Relaxed structures from a DFT study of these cases:
- a 2-atom Zn cluster on α-cristobalite SiO2(101) with 4.9 single silanols per nm²
- a single Zn adatom on α-cristobalite SiO2(101) with 4.9 single silanols per nm²
- a 3-atom Zn cluster on α-cristobalite SiO2(101) with 4.9 single silanols per nm²
- a 4-atom Zn cluster on α-cristobalite SiO2(101) with 4.9 single silanols per nm²
- a 5-atom Zn cluster on α-cristobalite SiO2(101) with 4.9 single silanols per nm²
- a 6-atom Zn cluster on α-cristobalite SiO2(101) with 4.9 single silanols per nm²

They can include metastable forms and reference structures, such as a clean host or a free molecule. Learned potentials proposed many of the starting structures, and made any amorphous part.

A slab (H16O64Si32Zn), relaxed in r2SCAN+rVV10 with the first 40 atoms held:
113
Lattice="12.8567 0 0 -2.0524 12.6918 0 0 0 26.8" pbc="T T F"
H 7.08 2.814 2
H 3.353 5.987 2
H -0.375 9.16 2
H 8.755 12.333 2
H 1.73 0.184 2.474
H 10.859 3.357 2.474
H 7.132 6.53 2.474
H 3.405 9.703 2.474
O 5.86 1.102 3.332
O 2.133 4.275 3.332
O 11.262 7.448 3.332
O 7.535 10.621 3.332
Si 6.589 2.542 3.355
Si 2.862 5.715 3.355
Si -0.866 8.888 3.355
Si 8.264 12.061 3.355
Si 2.254 0.294 3.843
O 9.267 0.518 3.774
Si 11.383 3.467 3.843
O 5.539 3.691 3.774
Si 7.656 6.64 3.843
O 1.812 6.864 3.774
Si 3.929 9.813 3.843
O 10.941 10.037 3.774
O 0 2.816 3.898
O 9.129 5.989 3.898
O 5.402 9.162 3.898
O 1.675 12.335 3.898
Si 5.232 0.017 4.345
O 2.383 1.84 4.29
Si 1.505 3.19 4.345
O 11.512 5.013 4.29
Si 10.634 6.363 4.345
O 7.785 8.186 4.29
Si 6.907 9.536 4.345
O 4.058 11.359 4.29
O 7.806 2.578 4.414
O 4.078 5.75 4.414
O 0.351 8.923 4.414
O 9.48 12.096 4.414
Si 1.652 8.066 4.85
Si 9.105 1.718 4.852
O 10.407 2.675 4.865
Si 5.378 4.891 4.852
O 6.679 5.848 4.865
O 2.953 9.023 4.864
Si 10.78 11.237 4.852
O -0.775 12.194 4.864
O 5.257 0.667 5.82
O 1.504 3.829 5.83
O 10.65 7.003 5.826
O 6.923 10.179 5.825
O 8.912 1.135 6.346
O 5.187 4.312 6.349
O 1.473 7.49 6.348
O 10.595 10.645 6.343
O 1.723 11.724 7.236
Si 4.576 0.439 7.259
O 0.049 2.212 7.298
Si 0.846 3.619 7.287
O 9.182 5.364 7.259
Si 9.975 6.775 7.269
O 5.471 8.535 7.264
Si 6.256 9.952 7.271
O 3.569 1.657 7.586
O -0.142 4.85 7.632
O 8.967 7.995 7.598
O 5.242 11.165 7.604
Si 9.396 1.355 7.877
Si 5.672 4.528 7.88
Si 1.955 7.734 7.875
Si 11.077 10.878 7.873
O 10.859 0.726 8.122
O 7.138 3.909 8.125
O 3.414 7.102 8.146
O -0.311 10.263 8.131
O 9.527 2.925 8.23
O 5.794 6.097 8.239
O 2.09 9.304 8.22
O -1.656 12.45 8.208
O 5.732 0.451 8.393
Si 12.4 1.118 8.392
O 2.025 3.638 8.399
Si 8.684 4.292 8.376
O 11.129 6.797 8.403
Si 4.965 7.473 8.386
O 7.418 9.978 8.398
Si 1.231 10.664 8.366
Si 3.342 2.767 8.746
Si 8.745 9.12 8.745
Si 5.009 12.292 8.747
O 8.333 0.594 8.833
O 4.617 3.76 8.839
Si -0.378 5.985 8.767
O 0.887 6.991 8.835
O 10.02 10.111 8.831
O 1.458 11.328 9.836
O -0.27 1.71 9.89
O 8.901 4.939 9.854
O 5.19 8.116 9.865
H 0.633 1.756 10.227
O 2.998 2.04 10.161
H 9.78 4.834 10.238
O -0.704 5.334 10.219
H 6.095 8.075 10.204
O 8.392 8.412 10.169
H 2.358 11.271 10.184
O 4.652 11.588 10.171
H 3.402 1.184 10.339
H 8.88 7.62 10.413
H 5.139 10.798 10.422
H 0.003 4.88 10.687
Zn 2.839 5.564 11.319

A slab (H16O64Si32Zn), relaxed in r2SCAN+rVV10 with the first 40 atoms held:
113
Lattice="12.8567 0 0 -2.0524 12.6918 0 0 0 26.8" pbc="T T F"
H 7.08 2.814 2
H 3.353 5.987 2
H -0.375 9.16 2
H 8.755 12.333 2
H 1.73 0.184 2.474
H 10.859 3.357 2.474
H 7.132 6.53 2.474
H 3.405 9.703 2.474
O 5.86 1.102 3.332
O 2.133 4.275 3.332
O 11.262 7.448 3.332
O 7.535 10.621 3.332
Si 6.589 2.542 3.355
Si 2.862 5.715 3.355
Si -0.866 8.888 3.355
Si 8.264 12.061 3.355
Si 2.254 0.294 3.843
O 9.267 0.518 3.774
Si 11.383 3.467 3.843
O 5.539 3.691 3.774
Si 7.656 6.64 3.843
O 1.812 6.864 3.774
Si 3.929 9.813 3.843
O 10.941 10.037 3.774
O 0 2.816 3.898
O 9.129 5.989 3.898
O 5.402 9.162 3.898
O 1.675 12.335 3.898
Si 5.232 0.017 4.345
O 2.383 1.84 4.29
Si 1.505 3.19 4.345
O 11.512 5.013 4.29
Si 10.634 6.363 4.345
O 7.785 8.186 4.29
Si 6.907 9.536 4.345
O 4.058 11.359 4.29
O 7.806 2.578 4.414
O 4.078 5.75 4.414
O 0.351 8.923 4.414
O 9.48 12.096 4.414
Si 9.107 1.72 4.853
O 10.408 2.677 4.864
Si 5.378 4.892 4.854
O 6.68 5.848 4.865
Si 1.65 8.066 4.852
O 2.953 9.021 4.867
Si 10.775 11.237 4.85
O -0.774 12.188 4.867
O 5.258 0.628 5.84
O 1.531 3.827 5.827
O 10.669 7.01 5.821
O 6.923 10.18 5.823
O 10.535 10.657 6.337
O 8.929 1.15 6.352
O 5.19 4.327 6.357
O 1.453 7.497 6.353
O 0.121 2.131 7.248
O 9.213 5.333 7.215
O 5.474 8.52 7.247
Si 4.617 0.401 7.301
Si 0.878 3.562 7.274
Si 9.995 6.75 7.257
Si 6.265 9.937 7.272
O 1.736 11.698 7.302
O 3.617 1.629 7.623
O -0.157 4.754 7.62
O 8.97 7.947 7.598
O 5.251 11.141 7.625
Si 9.417 1.365 7.883
Si 5.678 4.539 7.889
Si 1.929 7.69 7.888
Si 11.049 10.831 7.861
O -0.339 10.178 8.009
O 10.887 0.745 8.12
O 7.15 3.925 8.121
O 3.405 7.085 8.12
O 9.542 2.933 8.257
O 5.794 6.105 8.269
O 2.035 9.25 8.305
O -1.657 12.389 8.261
O 5.774 0.403 8.428
Si 12.439 1.089 8.377
O 2.04 3.599 8.401
Si 8.697 4.301 8.362
O 11.153 6.757 8.389
Si 4.948 7.475 8.372
O 7.434 9.939 8.389
Si 1.173 10.618 8.365
O 8.361 0.605 8.833
Si 3.372 2.753 8.763
O 4.633 3.763 8.848
Si -0.386 5.892 8.751
O 0.89 6.885 8.834
Si 8.742 9.065 8.752
O 10.024 10.05 8.839
Si 5.069 12.261 8.79
O -0.191 1.761 9.843
O 8.914 5.007 9.818
O 5.118 8.162 9.844
O 1.314 11.331 9.823
H 0.709 1.705 10.193
O 3.028 2.046 10.189
H 9.805 4.936 10.185
O -0.734 5.198 10.182
H 6.017 8.195 10.198
O 8.395 8.333 10.163
O 4.944 11.568 10.244
H 8.719 7.434 10.287
H 4.734 10.629 10.277
H 3.513 1.246 10.414
H -0.323 4.35 10.38
H 1.328 10.757 10.597
Zn 2.334 8.427 11.665

A slab (H16O64Si32Zn), relaxed in r2SCAN+rVV10 with the first 40 atoms held:
113
Lattice="12.8567 0 0 -2.0524 12.6918 0 0 0 26.8" pbc="T T F"
H 7.08 2.814 2
H 3.353 5.987 2
H -0.375 9.16 2
H 8.755 12.333 2
H 1.73 0.184 2.474
H 10.859 3.357 2.474
H 7.132 6.53 2.474
H 3.405 9.703 2.474
O 5.86 1.102 3.332
O 2.133 4.275 3.332
O 11.262 7.448 3.332
O 7.535 10.621 3.332
Si 6.589 2.542 3.355
Si 2.862 5.715 3.355
Si -0.866 8.888 3.355
Si 8.264 12.061 3.355
Si 2.254 0.294 3.843
O 9.267 0.518 3.774
Si 11.383 3.467 3.843
O 5.539 3.691 3.774
Si 7.656 6.64 3.843
O 1.812 6.864 3.774
Si 3.929 9.813 3.843
O 10.941 10.037 3.774
O 0 2.816 3.898
O 9.129 5.989 3.898
O 5.402 9.162 3.898
O 1.675 12.335 3.898
Si 5.232 0.017 4.345
O 2.383 1.84 4.29
Si 1.505 3.19 4.345
O 11.512 5.013 4.29
Si 10.634 6.363 4.345
O 7.785 8.186 4.29
Si 6.907 9.536 4.345
O 4.058 11.359 4.29
O 7.806 2.578 4.414
O 4.078 5.75 4.414
O 0.351 8.923 4.414
O 9.48 12.096 4.414
Si 9.106 1.72 4.85
O 10.408 2.676 4.864
Si 5.378 4.891 4.852
O 6.679 5.849 4.864
Si 1.651 8.064 4.852
O 2.952 9.022 4.864
Si 10.78 11.237 4.852
O -0.775 12.194 4.865
O 5.248 0.658 5.825
O 1.519 3.833 5.825
O 10.657 7.011 5.821
O 6.908 10.177 5.828
O 8.926 1.142 6.347
O 5.193 4.3 6.343
O 1.462 7.482 6.347
O 10.59 10.657 6.348
O 9.176 5.379 7.242
Si 4.571 0.434 7.269
O 0.063 2.194 7.266
Si 0.851 3.61 7.272
Si 9.976 6.786 7.261
O 5.449 8.557 7.291
Si 6.247 9.965 7.283
O 1.726 11.714 7.259
O 3.565 1.654 7.596
O -0.16 4.825 7.603
O 8.97 8.005 7.587
O 5.257 11.195 7.626
Si 9.406 1.385 7.875
Si 5.673 4.534 7.874
Si 1.943 7.705 7.878
Si 11.074 10.876 7.879
O 10.866 0.754 8.145
O 7.141 3.917 8.133
O 3.406 7.079 8.131
O -0.317 10.258 8.129
O 9.54 2.955 8.219
O 5.799 6.106 8.207
O 2.072 9.276 8.227
O -1.661 12.446 8.235
O 5.727 0.456 8.402
Si 12.416 1.128 8.385
O 2.013 3.635 8.399
Si 8.684 4.315 8.369
O 11.133 6.801 8.394
Si 4.949 7.468 8.391
O 7.422 9.985 8.398
Si 1.229 10.643 8.377
Si 3.34 2.778 8.745
Si -0.393 5.952 8.747
Si 8.742 9.117 8.745
O 8.339 0.639 8.834
O 4.615 3.768 8.832
O 0.878 6.946 8.833
O 10.018 10.109 8.838
Si 5.019 12.328 8.763
O 8.911 4.972 9.841
O -0.216 1.767 9.866
O 5.151 8.068 9.884
O 1.448 11.289 9.854
H 0.689 1.726 10.205
O 2.988 2.069 10.169
H 9.811 4.914 10.19
O -0.749 5.25 10.172
H 6.057 8.09 10.218
O 8.394 8.395 10.162
H 2.333 11.197 10.229
O 4.684 11.669 10.21
H 3.478 1.278 10.413
H -0.247 4.472 10.434
H 8.828 7.559 10.363
H 5.36 11.139 10.642
Zn 8.248 11.923 11.327

A slab (H16O64Si32Zn), relaxed in r2SCAN+rVV10 with the first 40 atoms held:
113
Lattice="12.8567 0 0 -2.0524 12.6918 0 0 0 26.8" pbc="T T F"
H 7.08 2.814 2
H 3.353 5.987 2
H -0.375 9.16 2
H 8.755 12.333 2
H 1.73 0.184 2.474
H 10.859 3.357 2.474
H 7.132 6.53 2.474
H 3.405 9.703 2.474
O 5.86 1.102 3.332
O 2.133 4.275 3.332
O 11.262 7.448 3.332
O 7.535 10.621 3.332
Si 6.589 2.542 3.355
Si 2.862 5.715 3.355
Si -0.866 8.888 3.355
Si 8.264 12.061 3.355
Si 2.254 0.294 3.843
O 9.267 0.518 3.774
Si 11.383 3.467 3.843
O 5.539 3.691 3.774
Si 7.656 6.64 3.843
O 1.812 6.864 3.774
Si 3.929 9.813 3.843
O 10.941 10.037 3.774
O 0 2.816 3.898
O 9.129 5.989 3.898
O 5.402 9.162 3.898
O 1.675 12.335 3.898
Si 5.232 0.017 4.345
O 2.383 1.84 4.29
Si 1.505 3.19 4.345
O 11.512 5.013 4.29
Si 10.634 6.363 4.345
O 7.785 8.186 4.29
Si 6.907 9.536 4.345
O 4.058 11.359 4.29
O 7.806 2.578 4.414
O 4.078 5.75 4.414
O 0.351 8.923 4.414
O 9.48 12.096 4.414
Si 9.105 1.718 4.852
O 10.407 2.676 4.865
Si 5.379 4.893 4.85
O 6.68 5.849 4.864
Si 1.651 8.064 4.852
O 2.952 9.022 4.864
Si 10.78 11.237 4.852
O -0.775 12.194 4.864
O 5.235 0.659 5.827
O 1.519 3.833 5.825
O 10.648 7.006 5.825
O 6.928 10.183 5.822
O 8.917 1.138 6.348
O 5.197 4.314 6.347
O 1.466 7.475 6.345
O 10.592 10.654 6.347
O 5.446 8.554 7.247
Si 4.57 0.447 7.28
O 0.048 2.2 7.26
Si 0.841 3.611 7.268
O 9.185 5.373 7.265
Si 9.976 6.786 7.27
Si 6.247 9.961 7.263
O 1.718 11.732 7.284
O 3.578 1.676 7.619
O -0.164 4.833 7.595
O 8.968 8.004 7.6
O 5.242 11.182 7.587
Si 9.397 1.362 7.88
Si 5.675 4.556 7.876
Si 1.944 7.71 7.875
Si 11.071 10.881 7.878
O 10.863 0.745 8.137
O 7.135 3.928 8.148
O 3.41 7.093 8.139
O -0.323 10.256 8.135
O 9.519 2.933 8.231
O 5.808 6.127 8.217
O 2.069 9.283 8.209
O -1.657 12.453 8.223
O 5.742 0.466 8.398
Si 12.41 1.128 8.379
O 1.998 3.635 8.4
Si 8.685 4.305 8.385
O 11.137 6.81 8.399
Si 4.955 7.489 8.372
O 7.403 9.977 8.396
Si 1.221 10.645 8.389
Si -0.391 5.955 8.744
Si 8.734 9.128 8.746
Si 5.012 12.295 8.745
O 8.339 0.596 8.837
Si 3.339 2.807 8.758
O 4.607 3.809 8.835
O 0.883 6.947 8.832
O 10.005 10.123 8.833
O 5.186 8.141 9.846
O -0.22 1.772 9.856
O 8.913 4.944 9.865
O 1.431 11.254 9.879
H 0.673 1.697 10.216
O 2.995 2.138 10.2
H 9.818 4.902 10.203
O -0.743 5.246 10.168
H 6.087 8.087 10.19
O 8.38 8.423 10.171
H 2.336 11.255 10.215
O 4.665 11.573 10.162
H -0.248 4.46 10.419
H 8.879 7.643 10.429
H 5.118 10.752 10.377
H 3.639 1.544 10.598
Zn 6.576 2.415 11.335

A slab (H16O64Si32Zn), relaxed in PBEsol with the first 40 atoms held:
113
Lattice="12.8567 0 0 -2.0524 12.6918 0 0 0 26.8" pbc="T T F"
H 7.08 2.814 2
H 3.353 5.987 2
H -0.375 9.16 2
H 8.755 12.333 2
H 1.73 0.184 2.474
H 10.859 3.357 2.474
H 7.132 6.53 2.474
H 3.405 9.703 2.474
O 5.86 1.102 3.332
O 2.133 4.275 3.332
O 11.262 7.448 3.332
O 7.535 10.621 3.332
Si 6.589 2.542 3.355
Si 2.862 5.715 3.355
Si -0.866 8.888 3.355
Si 8.264 12.061 3.355
Si 2.254 0.294 3.843
O 9.267 0.518 3.774
Si 11.383 3.467 3.843
O 5.539 3.691 3.774
Si 7.656 6.64 3.843
O 1.812 6.864 3.774
Si 3.929 9.813 3.843
O 10.941 10.037 3.774
O 0 2.816 3.898
O 9.129 5.989 3.898
O 5.402 9.162 3.898
O 1.675 12.335 3.898
Si 5.232 0.017 4.345
O 2.383 1.84 4.29
Si 1.505 3.19 4.345
O 11.512 5.013 4.29
Si 10.634 6.363 4.345
O 7.785 8.186 4.29
Si 6.907 9.536 4.345
O 4.058 11.359 4.29
O 7.806 2.578 4.414
O 4.078 5.75 4.414
O 0.351 8.923 4.414
O 9.48 12.096 4.414
Si 9.109 1.718 4.87
O 10.414 2.677 4.88
Si 5.381 4.893 4.868
O 6.687 5.85 4.88
Si 1.653 8.062 4.867
O 2.957 9.023 4.88
Si 10.781 11.236 4.87
O -0.768 12.194 4.88
O 5.218 0.644 5.845
O 1.522 3.839 5.826
O 10.658 7.009 5.829
O 6.937 10.181 5.829
O 8.927 1.167 6.389
O 5.201 4.344 6.388
O 1.466 7.475 6.37
O 10.585 10.68 6.384
O 5.412 8.548 7.235
Si 4.554 0.438 7.309
O 0.053 2.172 7.255
Si 0.828 3.602 7.263
O 9.171 5.356 7.25
Si 9.965 6.775 7.269
Si 6.232 9.952 7.263
O 1.685 11.725 7.328
O -0.208 4.812 7.569
O 8.942 7.994 7.577
O 5.226 11.185 7.565
O 3.566 1.679 7.654
Si 9.373 1.386 7.943
Si 5.65 4.584 7.936
Si 1.906 7.704 7.923
Si 11.028 10.887 7.94
O 10.847 0.791 8.24
O 7.115 3.97 8.243
O 3.384 7.111 8.226
O -0.364 10.263 8.222
O 9.481 2.954 8.335
O 5.777 6.156 8.31
O 2.02 9.277 8.274
O -1.703 12.454 8.332
O 5.729 0.459 8.434
Si 12.406 1.166 8.442
O 1.984 3.669 8.399
Si 8.672 4.353 8.44
O 11.117 6.811 8.414
Si 4.931 7.533 8.422
O 7.376 9.969 8.416
Si 1.186 10.655 8.459
Si 3.308 2.817 8.791
Si -0.429 5.91 8.752
Si 8.696 9.085 8.759
Si 4.998 12.264 8.76
O 8.315 0.585 8.884
O 4.586 3.813 8.892
O 0.851 6.904 8.869
O 9.96 10.097 8.881
O -0.166 1.892 9.884
O 8.955 5.08 9.883
O 5.205 8.265 9.866
O 1.424 11.262 9.952
O -0.814 5.144 10.149
H 0.77 1.861 10.18
O 2.879 2.172 10.23
H 9.896 5.049 10.166
H 6.141 8.22 10.159
O 8.313 8.313 10.153
H 4.949 10.544 10.217
H 2.36 11.324 10.23
O 4.66 11.478 10.159
H -0.476 4.233 10.255
H 8.642 7.397 10.25
H 3.507 1.579 10.697
Zn 5.309 0.789 12.202

A slab (H16O64Si32Zn), relaxed in rev-vdW-DF2 with the first 40 atoms held:
113
Lattice="12.8567 0 0 -2.0524 12.6918 0 0 0 26.8" pbc="T T F"
H 7.08 2.814 2
H 3.353 5.987 2
H -0.375 9.16 2
H 8.755 12.333 2
H 1.73 0.184 2.474
H 10.859 3.357 2.474
H 7.132 6.53 2.474
H 3.405 9.703 2.474
O 5.86 1.102 3.332
O 2.133 4.275 3.332
O 11.262 7.448 3.332
O 7.535 10.621 3.332
Si 6.589 2.542 3.355
Si 2.862 5.715 3.355
Si -0.866 8.888 3.355
Si 8.264 12.061 3.355
Si 2.254 0.294 3.843
O 9.267 0.518 3.774
Si 11.383 3.467 3.843
O 5.539 3.691 3.774
Si 7.656 6.64 3.843
O 1.812 6.864 3.774
Si 3.929 9.813 3.843
O 10.941 10.037 3.774
O 0 2.816 3.898
O 9.129 5.989 3.898
O 5.402 9.162 3.898
O 1.675 12.335 3.898
Si 5.232 0.017 4.345
O 2.383 1.84 4.29
Si 1.505 3.19 4.345
O 11.512 5.013 4.29
Si 10.634 6.363 4.345
O 7.785 8.186 4.29
Si 6.907 9.536 4.345
O 4.058 11.359 4.29
O 7.806 2.578 4.414
O 4.078 5.75 4.414
O 0.351 8.923 4.414
O 9.48 12.096 4.414
Si 9.106 1.715 4.872
O 10.415 2.676 4.891
Si 5.38 4.889 4.87
O 6.688 5.85 4.89
Si 1.652 8.06 4.871
O 2.96 9.023 4.89
Si 10.781 11.234 4.872
O -0.767 12.195 4.89
O 5.235 0.664 5.838
O 1.52 3.839 5.835
O 10.65 7.013 5.835
O 6.929 10.189 5.832
O 8.908 1.128 6.377
O 5.188 4.305 6.376
O 1.456 7.464 6.372
O 10.582 10.645 6.375
Si 4.566 0.444 7.299
O 0.056 2.178 7.279
Si 0.837 3.607 7.284
O 9.195 5.35 7.283
Si 9.974 6.782 7.287
O 5.455 8.532 7.266
Si 6.244 9.958 7.279
O 1.727 11.71 7.305
O 3.55 1.667 7.639
O -0.193 4.822 7.61
O 8.941 7.993 7.616
O 5.215 11.173 7.603
Si 9.405 1.339 7.919
Si 5.685 4.532 7.914
Si 1.952 7.685 7.912
Si 11.079 10.858 7.916
O 10.874 0.697 8.164
O 7.149 3.881 8.172
O 3.423 7.045 8.164
O -0.312 10.209 8.162
O 9.556 2.914 8.287
O 5.845 6.107 8.273
O 2.105 9.262 8.263
O -1.623 12.433 8.28
O 5.738 0.486 8.432
Si 12.422 1.11 8.419
O 1.994 3.657 8.43
Si 8.699 4.287 8.424
O 11.135 6.83 8.43
Si 4.968 7.47 8.412
O 7.401 9.998 8.426
Si 1.234 10.625 8.429
Si 3.326 2.798 8.796
Si -0.404 5.941 8.781
Si 8.721 9.115 8.783
Si 4.999 12.282 8.781
O 8.345 0.573 8.891
O 4.616 3.785 8.889
O 0.891 6.922 8.885
O 10.013 10.098 8.887
O -0.22 1.773 9.903
O 8.917 4.948 9.91
O 5.186 8.143 9.892
O 1.435 11.249 9.927
O 2.951 2.121 10.24
H 9.835 4.91 10.246
O -0.782 5.219 10.205
H 6.101 8.094 10.235
O 8.339 8.397 10.208
O 4.625 11.546 10.199
H 0.686 1.701 10.263
H 2.353 11.25 10.261
H -0.316 4.396 10.432
H 8.808 7.577 10.443
H 5.048 10.69 10.388
H 3.582 1.495 10.634
Zn 6.54 2.396 11.687

A slab (H16O64Si32Zn2), relaxed in r2SCAN+rVV10 with the first 40 atoms held:
114
Lattice="12.8567 0 0 -2.0524 12.6918 0 0 0 26.8" pbc="T T F"
H 7.08 2.814 2
H 3.353 5.987 2
H -0.375 9.16 2
H 8.755 12.333 2
H 1.73 0.184 2.474
H 10.859 3.357 2.474
H 7.132 6.53 2.474
H 3.405 9.703 2.474
O 5.86 1.102 3.332
O 2.133 4.275 3.332
O 11.262 7.448 3.332
O 7.535 10.621 3.332
Si 6.589 2.542 3.355
Si 2.862 5.715 3.355
Si -0.866 8.888 3.355
Si 8.264 12.061 3.355
Si 2.254 0.294 3.843
O 9.267 0.518 3.774
Si 11.383 3.467 3.843
O 5.539 3.691 3.774
Si 7.656 6.64 3.843
O 1.812 6.864 3.774
Si 3.929 9.813 3.843
O 10.941 10.037 3.774
O 0 2.816 3.898
O 9.129 5.989 3.898
O 5.402 9.162 3.898
O 1.675 12.335 3.898
Si 5.232 0.017 4.345
O 2.383 1.84 4.29
Si 1.505 3.19 4.345
O 11.512 5.013 4.29
Si 10.634 6.363 4.345
O 7.785 8.186 4.29
Si 6.907 9.536 4.345
O 4.058 11.359 4.29
O 7.806 2.578 4.414
O 4.078 5.75 4.414
O 0.351 8.923 4.414
O 9.48 12.096 4.414
Si 1.646 8.065 4.845
Si 9.105 1.719 4.855
O 10.408 2.674 4.864
Si 5.377 4.893 4.856
O 6.681 5.846 4.864
O 2.953 9.015 4.867
Si 10.782 11.24 4.851
O -0.774 12.196 4.863
O 5.256 0.655 5.826
O 1.538 3.838 5.819
O 10.645 7.001 5.827
O 6.938 10.149 5.838
O 1.401 7.476 6.327
O 8.92 1.148 6.356
O 5.175 4.339 6.361
O 10.613 10.669 6.352
O 0.079 2.158 7.207
O 1.792 11.653 7.248
Si 4.605 0.392 7.274
Si 0.862 3.574 7.253
O 9.205 5.338 7.26
Si 9.988 6.757 7.278
O 5.508 8.485 7.286
Si 6.297 9.901 7.297
O 3.572 1.582 7.624
O -0.166 4.769 7.593
O 8.981 7.967 7.631
O 5.279 11.114 7.622
Si 1.92 7.652 7.844
Si 9.4 1.355 7.891
Si 5.651 4.523 7.9
Si -1.76 10.891 7.882
O 3.386 7.004 8
O 10.877 0.751 8.127
O 7.125 3.91 8.111
O -0.292 10.269 8.139
O 2.065 9.21 8.246
O 9.504 2.919 8.276
O 5.753 6.077 8.334
O -1.639 12.456 8.256
O 5.771 0.414 8.395
Si 12.423 1.133 8.361
O 2.018 3.585 8.383
Si 8.665 4.295 8.384
O 11.164 6.766 8.389
Si 4.897 7.447 8.368
O 7.45 9.914 8.429
Si 1.264 10.608 8.375
Si -0.389 5.884 8.746
O 8.36 0.555 8.84
Si 3.335 2.722 8.752
O 4.61 3.711 8.838
O 0.893 6.874 8.827
Si 8.803 9.093 8.792
O 10.044 10.127 8.832
Si 5.042 12.246 8.757
O -0.208 1.841 9.813
O 5.006 8.202 9.805
O 8.821 4.971 9.854
O 1.51 11.253 9.852
H 0.693 1.786 10.164
O 2.965 2.029 10.179
H 9.717 5.045 10.207
O -0.71 5.167 10.17
H 2.427 11.243 10.164
O 4.684 11.537 10.18
H -0.409 4.258 10.288
O 8.727 8.424 10.26
H 3.409 1.208 10.411
H 8.286 7.574 10.351
H 5.136 10.711 10.383
H 4.359 7.969 10.489
Zn -0.762 8.723 11.318
Zn 1.985 8.143 11.525

A slab (H16O64Si32Zn2), relaxed in r2SCAN+rVV10 with the first 40 atoms held:
114
Lattice="12.8567 0 0 -2.0524 12.6918 0 0 0 26.8" pbc="T T F"
H 7.08 2.814 2
H 3.353 5.987 2
H -0.375 9.16 2
H 8.755 12.333 2
H 1.73 0.184 2.474
H 10.859 3.357 2.474
H 7.132 6.53 2.474
H 3.405 9.703 2.474
O 5.86 1.102 3.332
O 2.133 4.275 3.332
O 11.262 7.448 3.332
O 7.535 10.621 3.332
Si 6.589 2.542 3.355
Si 2.862 5.715 3.355
Si -0.866 8.888 3.355
Si 8.264 12.061 3.355
Si 2.254 0.294 3.843
O 9.267 0.518 3.774
Si 11.383 3.467 3.843
O 5.539 3.691 3.774
Si 7.656 6.64 3.843
O 1.812 6.864 3.774
Si 3.929 9.813 3.843
O 10.941 10.037 3.774
O 0 2.816 3.898
O 9.129 5.989 3.898
O 5.402 9.162 3.898
O 1.675 12.335 3.898
Si 5.232 0.017 4.345
O 2.383 1.84 4.29
Si 1.505 3.19 4.345
O 11.512 5.013 4.29
Si 10.634 6.363 4.345
O 7.785 8.186 4.29
Si 6.907 9.536 4.345
O 4.058 11.359 4.29
O 7.806 2.578 4.414
O 4.078 5.75 4.414
O 0.351 8.923 4.414
O 9.48 12.096 4.414
Si 9.106 1.721 4.853
O 10.408 2.675 4.864
Si 5.374 4.892 4.85
O 6.68 5.843 4.864
Si 1.653 8.066 4.85
O 2.953 9.024 4.862
Si 10.78 11.236 4.852
O -0.776 12.194 4.863
O 5.26 0.667 5.82
O 1.508 3.824 5.83
O 10.66 6.986 5.832
O 6.927 10.18 5.824
O 5.14 4.315 6.339
O 1.483 7.494 6.349
O 10.593 10.645 6.344
O 8.925 1.154 6.357
O 1.725 11.711 7.22
Si 4.576 0.427 7.255
O 0.045 2.209 7.293
Si 0.848 3.618 7.285
O 9.17 5.372 7.273
Si 9.993 6.767 7.281
O 5.499 8.511 7.255
Si 6.269 9.935 7.273
O 3.564 1.639 7.586
O -0.139 4.845 7.629
O 8.991 7.997 7.588
O 5.248 11.141 7.611
Si 9.384 1.371 7.894
Si 5.651 4.508 7.863
Si 1.964 7.729 7.878
Si 11.072 10.871 7.876
O 7.118 3.865 8.029
O 3.429 7.108 8.143
O -0.312 10.267 8.13
O 10.851 0.758 8.17
O 5.795 6.071 8.245
O 2.09 9.301 8.228
O -1.673 12.445 8.211
O 9.494 2.934 8.285
O 5.731 0.431 8.389
Si 12.406 1.123 8.393
O 2.022 3.625 8.402
Si 8.635 4.302 8.367
O 11.145 6.787 8.415
Si 4.982 7.459 8.384
O 7.433 9.967 8.397
Si 1.233 10.661 8.359
Si 3.336 2.749 8.745
Si 5.005 12.271 8.747
O 8.324 0.584 8.834
O 4.614 3.736 8.839
Si -0.364 5.97 8.781
O 0.898 6.983 8.829
Si 8.755 9.101 8.75
O 10.024 10.103 8.841
O 8.781 5.014 9.821
O 1.459 11.346 9.822
O -0.22 1.714 9.893
O 5.221 8.117 9.854
H 0.696 1.732 10.203
O 2.981 2.014 10.155
O -0.631 5.311 10.234
H 6.131 8.085 10.182
O 8.407 8.361 10.157
H 2.357 11.284 10.174
O 4.656 11.574 10.178
H 3.366 1.146 10.316
H 8.828 7.511 10.331
H 5.116 10.76 10.407
H 9.176 4.488 10.531
H 0.009 4.689 10.584
Zn 8.223 12.107 11.319
Zn 10.058 2.219 11.592
